{"formula": "Pt9NiSi5", "sg": "I-4m2", "case": "neutral H interstitial defect (H(i)), 30-atom simulation cell", "xc": "PBEsol+DMFT", "largest lasting magnetic moment of any d shell in the paramagnetic regime [μB]": 0.090, "largest equal-time local magnetic moment of any d shell [μB]": 0.983}